Calculated properties

Q: What does r²SCAN+rVV10 give for zincblende Zn0.67Mg0.33O with 4.17% Ge and 4.17% charge-compensating vacancies on the cation sublattice (unstressed, disorder represented by a single Zn28Mg16Ge2O48 quasirandom cell)?
A: The effective number of nearest neighbors of Zn is 3.9, the mean bond length at Zn sites is 1.961 Å, the effective number of nearest neighbors of Mg is 3.9, the mean bond length at Mg sites is 1.956 Å, the effective number of nearest neighbors of Ge is 4.0 and the mean bond length at Ge sites is 1.773 Å.

Q: What does HSE06 ΔSCF on r²SCAN geometries give for the nearest metal to an H on metal at interstitial H (charge -1) in amorphous oxide of In and Zn in the atomic ratio 1:5 (remark: not checked against measurements; a learned potential made the glass; some sites aren't minima in HSE06; some sites include a lasting rearrangement of the glass; most sites probably have a lower form)?
A: The 1σ width of the Zn 2p core-level shift (CLS) distribution for the 22 sites where that species is Zn is 0.27 eV.

Q: What does PBEsol ΔSCF on HSE06 geometries give for a Hf atom (bonded to 8 O at 1.99 to 2.40 Å; 3.2 Å from the defect's centre; 2.9 Å into the amorphous HfO2 from the interface) at an O vacancy with added N (charge +4; spin moment 1 μB; 0.3 Å into the amorphous HfO2 from the interface) in a stack of amorphous HfO2 on amorphous InGa3Zn2O8 (remark: atoms' shifts narrowly missed their lab check; one small model of the interface; includes a wider rearrangement of the stack; atoms move off their sites; the frozen core made Hf's shifts 21% too large in test molecules)?
A: The Hf 4f binding energy shift due to initial-state effects, relative to the line averaged over the interior of the amorphous HfO2 before the defect is introduced is 0.46 eV and the screening contribution to the Hf 4f binding-energy shift with respect to the average inside the a-HfO2 without the defect is -0.08 eV.

Task: estimate the HSE06 result for Y on Zr's site in ZrSiO4 (space group I41/amd) (charge +1, spin 1, about C1 symmetry, nucleus: Zr with 8 O at 2.06 to 2.31 Å, 7.08 Å from the atom with the most spin) (remark: the isotropic part lacks core polarization).
Answer: ⁹¹Zr dipolar hyperfine term T (A∥ = a_iso + 2T) 0.27 MHz

Q: What does CCSD(T)//ωB97X-D3(BJ) give for the gas-phase dissociative electron attachment e⁻ + ScCl3(NHMe2) → ScCl3⁻ + HNMe2 (remark: not checked against measurements)?
A: The 0 K thermochemical limit for the reaction is 0.21 eV.

Q: What does ωB97X-D3(BJ) give for the prereaction complex for the ligand exchange Al(C2H5)F2(g) + Zn(C2H5)2(g) → Al(C2H5)2F(g) + Zn(C2H5)F(g) (multiplicity: singlet)?
A: The distance between the Al and F atoms whose bond is broken in the reaction is 1.72 Å, the Mayer bond order (MBO) of the Al–F bond cleaved during the reaction is 0.83, the distance between the Zn and C atoms whose bond is broken in the reaction is 2.12 Å, the Mayer bond order (MBO) of the Zn–C bond cleaved during the reaction is 0.61, the Al-C bond distance (bond that forms during the reaction) is 2.13 Å and the MBO of the Al–C bond that forms in the reaction is 0.50.

Q: What does r²SCAN+rVV10 give for one He atom in a-As2Se3 (saddle point at a single cell's diffusion bottleneck, whose center is 2.15 Å from the closest atom of the guest-free glass, closest contact d(He–Se) = 2.62 Å) (remark: a learned potential made the glass; the top is approximate, as no saddle converged)?
A: The ω_harm of the guest (highest mode, fixed host) is 430 cm⁻¹ and the 2nd highest harmonic frequency from the guest-only partial Hessian is 270 cm⁻¹.

Q: What does HSE06+D3(BJ) give for a regular Al-Sn bond near the interface of amorphous Al2O3 on SnO(001) (0.7 Å into the SnO from interface 1, total charge 0, reaction: Al-Sn + HF → Al-F + H-Sn) (remark: one path at one site in one model; may include a change elsewhere in the stack; the end differs between HSE06 and r2SCAN; not checked against measurements)?
A: The final-state energy on the reaction path, measured from the unreacted neutral site and isolated HF is -0.69 eV.

Q: What does binary-encounter-Bethe (BEB) theory on G0W0 levels//ωB97X-D3(BJ) give for gaseous Sb2 (name: diantimony) (remark: not checked against measurements)?
A: The electron-impact total ionization cross section (TICS) at 10 eV is 1.23 Å², the electron-impact total ionization cross section (TICS) at 12 eV is 3.11 Å², the electron-impact total ionization cross section (TICS) at 15 eV is 5.39 Å², the electron-impact total ionization cross section (TICS) at 20 eV is 8.13 Å², the electron-impact total ionization cross section (TICS) at 30 eV is 10.7 Å² and the electron-impact total ionization cross section (TICS) at 50 eV is 11.3 Å².

Q: What does ωB97M-V//ωB97X-D3(BJ) give for the gas-phase OA reaction Rh(C2H4)2(acac) + CH4 ⟶ RhH(C2H4)2(acac)(CH3) (acac: acetylacetonate)?
A: The ratio of the Eckart tunneling-corrected to the uncorrected rate constant for the highest TS at 100 °C is 1.8, the ratio of the Eckart tunneling-corrected to the uncorrected rate constant for the highest TS at 200 °C is 1.4, the ratio of the Eckart tunneling-corrected to the uncorrected rate constant for the highest TS at 300 °C is 1.3 and the ratio of the Eckart tunneling-corrected to the uncorrected rate constant for the highest TS at 400 °C is 1.2.

Task: estimate the HSE06 ΔSCF on r²SCAN geometries result for an O atom (of a hydroxyl; neighbours Ga at 1.90 Å (which has 4 O), Zn at 2.19 Å (4 O), Zn at 2.41 Å (4 O); H at 0.991 Å; 0.99 Å from the defect) at interstitial H (charge +1; as a hydroxyl; nearest metals Zn at 2.4 Å, Ga at 2.5 Å, Zn at 2.6 Å, Zn at 2.6 Å and Zn at 2.8 Å) in amorphous oxide of Ga and Zn in the atomic ratio 1:5 (remark: a learned potential made the glass; includes a lasting rearrangement of the glass; without the cell's charged background, about 0.2 eV higher per unit of positive charge).
Answer: O 1s chemical shift in binding energy, referenced to the average of all O sites in the defect-free film 1.86 eV

Task: estimate the r²SCAN-D4//ωB97X-D3(BJ) result for HfF4 + SiHCl → Hf(SiHClF)F3 (insertion, gas phase) (remark: the same calculation in ωB97M-V missed its lab check on transition metals' reaction enthalpies; an atom bridges the metal and another atom in the product).
Answer: enthalpy of reaction at 298 K -113.5 kJ mol⁻¹

Task: estimate the r²SCAN result for a Zn atom (bonded to 4 O; 3.48 Å from the defect) at an O vacancy holding one H (charge -1; as H on metal; the missing O was bonded to 3 In; nearest metals In at 1.9 Å, In at 2.0 Å, In at 3.4 Å, In at 3.5 Å and Zn at 3.5 Å) in amorphous oxide of In and Zn in the atomic ratio 5:1 (remark: not checked against measurements; a learned potential made the glass; it may ionize in a larger cell; metals trap two of the electrons, and in HSE06 such forms are almost never as stable as charge +1; without the cell's charged background, about 0.2 eV higher per unit of positive charge; with the core hole its sign may differ).
Answer: initial-state ΔBE(Zn 1s) vs. the Zn mean in the defect-free film -0.28 eV and initial-state Zn 1s core-level binding energy shift relative to the same atom in the defect-free structure -0.31 eV

Q: What does LAK on r²SCAN geometries give for an O atom (neighbours Ga at 1.83 Å (which has 3 O), Zn at 1.91 Å (4 O), Zn at 1.97 Å (4 O); 3.16 Å from the defect) at an O vacancy holding one H (charge 0; as H on metal; the missing O was bonded to 1 Ga and 2 Zn; nearest metals Ga at 1.9 Å, Zn at 1.9 Å, Zn at 2.2 Å, Zn at 3.4 Å and Ga at 3.8 Å) in amorphous InGaZnO4 (remark: a learned potential made the glass; it may ionize in a larger cell; this form is never the stable one in HSE06)?
A: The Ns↑ − Ns↓ in the atom's PAW sphere is 0.009 electrons and the on-site p spin magnetisation within the PAW radius is 0.051 electrons.

Q: What does r²SCAN+rVV10 on rev-vdW-DF2 geometries give for an ordered monolayer of the silanetriol C12H28O3Si (O-H* + R-Si(OH)3 → O-Si(OH)2R* + H2O, R = dodecyl) on hydroxylated monoclinic-phase HfO2 (-111) bearing 2.3/nm² terminal OH and 2.3/nm² bridging OH (Γ = 4.58 molecules nm⁻², 2/cell) (remark: this kind of calculation missed its lab check; such changes were mostly too negative; the silanes aren't cross-linked)?
A: The work function shift ΔΦ on coating (vacuum-level step, excluding band bending) is -0.01 eV.

Task: estimate the r²SCAN+rVV10 result for ferroelectric orthorhombic ZrO2 (space group Pca21) with 1.56% of the anion sites occupied by N and 1.56% by H (stress-free Zr32O62NH supercell, lowest-barrier unconstrained polarization reversal pathway found in 32 f.u.) (remark: not checked against measurements; its saddle is one of uniform reversal).
Answer: energy barrier for polarization reversal 37.9 meV per formula unit